Computed values

formula; space group; theory; atomic volume [Å³ per atom]
ScIn2AlN4; Cmmm; SevenNet-0 (machine-learned potential); 11.7
ScAgCuSi; F-43m; DFT-PBEsol; 15.2
Ti3Pd; I4/mmm; DFT-r2SCAN; 16.2
Mo3Ag; Pm-3n; DFT-r2SCAN; 15.8